Task: estimate the r2SCAN+rVV10 result for Cr2Ge3O10 (Cm).
Answer: magnetization M 0.27 μB/atom